Computed values

## hexagonal MgZrAl (#189), (10-10) surface plane, 13.6 Å thin film
WC results
work function φ: 3.43 eV

## triclinic ordered PtI1.5BrCl0.5 (#1)
PET-OMat-S+D3(BJ) (machine-learned potential) results
polycrystalline shear wave velocity: 1.235 km s⁻¹
Debye temperature from elastic wave velocities: 132.6 K

## K2NaNbSe4, (100) film, about 12 Å thick (on the ordered crystal's own axes)
HSE06 hybrid DFT results
calculated smallest direct gap: 2.454 eV

## triclinic ordered Hg0.5Zn0.5Se0.5Te0.5 (#1), neutral V(Se) center (next to 2 Hg and 2 Zn), 32-atom simulation cell
mBEEF results
calculated largest eigenvalue gap in the neighborhood of the Fermi level: 0.982 eV
calculated electronic gap between occupied and empty levels: 0.982 eV